vdW-DF3-opt2 run on Ca2Ni6SnC (R-3m) (remark: doubtful: the average over energy may be far from the value at the Fermi level itself, and can even change the other way) finished: density of states within about 0.2 eV of the Fermi level = 0.532 states/eV per atom
LAK run on Cu2ZnO4 (Fd-3m) (remark: doubtful: it includes the strain energy of another functional's geometry) finished: energy relative to the I41/a structure = -130.9 meV/atom